Calculated properties

compound & symmetry & system & functional & remark & result & experiment \\
\hline
CaMgY$_2$Au$_4$ & R-3m & substitutional Zr impurity at the Ca site, 1 in 4 & HSE06 & doubtful: it includes the strain energy of another functional's geometry & substitution energy 0.35 eV & - \\
ZrFe$_2$Zn$_{20}$ & Fd-3m & - & r2SCAN & - & density of states within about 0.4 eV of the Fermi level 0.294 states/eV per atom; shear modulus (Hill average) 68.63 GPa; Young's modulus (Hill average) 171.7 GPa; elastic constant C11 199.9 GPa; elastic constant C12 72.44 GPa; elastic constant C44 72.12 GPa & - \\
IrRh$_3$Cu$_3$ & P6$_3$/m & neutral Ir vacancy defect, 28-atom cell & LDA & - & density of states within about 0.4 eV of the Fermi level 1.096 states/eV per atom & - \\
Sc$_2$ZnVO$_6$ & P1 & - & r2SCAN & - & calculated gap between filled and empty levels 0.743 eV & - \\
Pt3Ni5 & P4/mmm & (110) surface, 9.4 Å film & HSE06 & doubtful: it includes the strain energy of another functional's geometry & surface energy 1.49 J/m2 & - \\
BaZnGa (11-20) & P6$_3$/mmc & 10.9 Å film & r²SCAN+SOC & - & density of states within about 0.2 eV of the Fermi level 0.870 states/eV per atom & - \\
V5S8 & C2/m & Mn substituting for V (site 3 of 3), 1 in 10 & PBEsol+DMFT & - & largest lasting moment of a d shell in the paramagnet 3.142 μB; largest instantaneous moment of a d shell 3.388 μB & - \\
MgYPd (10-10) & P-62m & 19.2 Å film & GAM & - & density of states within about 0.2 eV of the Fermi level 0.867 states/eV per atom & - \\
Cs2CeI6 & Fm-3m & (111) surface, 20.3 Å film & PBEsol & - & mean distance to the nearest neighbour 3.225 Å; distance between the film's outermost nuclei 17.01 Å; shortest distance between two atoms 2.978 Å & - \\
MnAu$_7$ & C2/m & substitutional Mo impurity at the Mn site, 1 in 4 & EV93 & - & density of states within about 0.4 eV of the Fermi level 0.345 states/eV per atom; spin polarisation near the Fermi level -4.99 %; net spin moment of the cell 14.92 μB; largest spin moment on one atom 4.068 μB & - \\
Rb$_4$IrO$_4$ (010) & C2/m & 6.5 Å film & HSE06 & doubtful: two programs disagree under PBEsol & largest spin moment on one atom 1.401 μB & - \\
Na2InGaSe4 & I-4 & (100) surface, 10.1 Å film & HSE06 & - & mean distance to the nearest neighbour 2.531 Å; distance between the film's outermost nuclei 10.19 Å; shortest distance between two atoms 2.319 Å & - \\
w-boron nitride & - & - & r2SCAN & - & lattice constant a 2.546 Å; lattice constant c 4.212 Å & a = 2.55, c = 4.213 Å (w-BN, 298 K, X-ray structural analysis) \\
Ti$_3$SnC (100) & P4/mbm & 5.9 Å film & HSE06 & - & calculated band gap 0.00 eV & - \\
Fe5Pt3PdNi & P4mm & (110) surface, 3.8 Å film & PBEsol+DMFT & - & calculated band gap 0.00 eV & - \\
ordered Cd$_{0.8}$Zn$_{0.2}$S & R3m & - & HSE06 & - & lattice constant a 4.092 Å; lattice constant c 50.40 Å; density 4.604 g/cm³; mean distance to the nearest neighbour 2.486 Å; shortest distance between two atoms 2.342 Å & - \\
ZrSnSe$_4$ & - & isolated sheet & r2SCAN & - & work function 6.18 eV & - \\
AgCuAl & I4mm & - & MACE-MPA-0 (machine-learned potential) & - & energy of formation -0.10 eV/atom & - \\
Hf$_3$PtCu$_2$Zn$_3$ & P31m & - & r2SCAN & - & density of states within about 0.4 eV of the Fermi level 0.647 states/eV per atom & - \\
Ta$_2$TiCr$_3$P$_3$ & Amm2 & - & HSE06 & - & density of states within about 0.4 eV of the Fermi level 0.215 states/eV per atom & - \\
SrCaInN & Cmcm & - & HSE06 & - & density of states within about 0.4 eV of the Fermi level 0.221 states/eV per atom & - \\
MoPt$_3$ (110) & Pmmm & 6.8 Å film & HSE06 & doubtful: it includes the strain energy of another functional's geometry & surface energy 2.04 J/m2 & - \\
ordered Cs$_2$MgPbAs$_{0.5}$P$_{1.5}$ & Fmm2 & - & PBEsol & - & density of states within about 0.4 eV of the Fermi level 0.218 states/eV per atom; energy of mixing from Cs2MgPbP2 and Cs2MgPbAs2 in the P-4m2 structure 0.180 meV/atom & - \\
La$_5$Ru$_2$Sn & Fmmm & neutral Ru antisite on the La site (site 3 of 3), 32-atom cell & PBEsol+DMFT & - & largest lasting moment of a d shell in the paramagnet 0.317 μB; largest instantaneous moment of a d shell 1.617 μB & - \\
CsGaBiH & P3m1 & - & MGGAC & - & hole mass (harmonic mean over directions) 0.105 m_e & - \\
YNiZn$_{11}$ & P-1 & neutral Zn vacancy defect (next to 10 Zn), 26-atom cell & WC & - & density of states within about 0.4 eV of the Fermi level 0.406 states/eV per atom & - \\
CsLi2YBr6 & P1 & neutral Br vacancy (site 6 of 6), 30-atom cell & PBEsol & - & calculated widest gap near the Fermi level 3.456 eV; calculated gap between filled and empty levels 0.680 eV & - \\
RuRh$_2$Pd (11-20) & R-3m & 8.0 Å film & r²SCAN+SOC & - & surface energy 2.49 J/m2 & - \\
MnAl5 & P-62m & neutral O interstitial, 36-atom cell, Mn-rich & PBEsol & doubtful & defect formation energy -2.42 eV & - \\
TiMo3Se7Te & P1 & Cl substituting for Se (site 3 of 7), 1 in 14 & rVV10 & - & density of states within about 0.4 eV of the Fermi level 0.429 states/eV per atom & - \\
TaCrP & P31m & neutral Cr vacancy defect, 27-atom cell, from the pure elements & SevenNet-l3i5 (machine-learned potential) & - & defect formation energy 0.64 eV & - \\
Fe$_3$Ni$_4$Pd & Cmmm & - & optPBE-vdW & - & net moment 1.36 μB/atom & - \\